Calculated properties

[PBE] TaP4(101) slab (P4/mmm), 10.8 Å film (remark: doubtful: it includes the strain energy of another functional's geometry): specific surface energy = 0.76 J/m²
[PBEsol] NiFe (R-3m), point defect V_Fe (q = 0), 32-atom cell, Fe-rich: formation enthalpy = 1.95 eV
[PBE] Al2AsSb (Cm): lattice constant a = 21.97 Å, cell parameter along the b axis = 4.230 Å, c = 7.319 Å, conventional unit-cell parameter β = 109.4 °
[HSE06] Cr2SbTe(11-20) slab (P-6m2), 6.0 Å film: magnetic moment = 1.77 μB/atom
[RPBE] MnS (R-3m), Cu substituting for Mn, 1 in 14: theoretical maximum gap around the Fermi energy = 0.486 eV, theoretical gap between the highest occupied and lowest unoccupied levels = 0.000 eV
[PET-OMat-S (machine-learned potential)] GaAl5AsP5 (Cm): ΔEf = -0.26 eV atom⁻¹
[r²SCAN] SiGe (P1), point defect As_Ge (site 6 of 6), 1 in 24: lattice constant a = 3.912 Å, cell parameter along the b axis = 6.809 Å, c = 10.38 Å, doped-site bond distance d_avg, averaged over the 4 nearest neighbours = 2.444 Å, relative change in volume per atom = -0.036 %
[LDA] Ge2SiC(100) slab (Pmn2_1), 9.3 Å film: work function Φ = 4.53 eV